DFT results

CsCl-type CoTi | PBEsol+DMFT | largest screened d-shell local moment in the paramagnetic phase 0.500 μ_B | maximum instantaneous local moment of a d shell 1.627 μ_B
elpasolite cesium sodium bismuth chloride, I_Cl center, 1 in every 18 substituted | HSE06 hybrid DFT | substitution energy E_sub 1.0 eV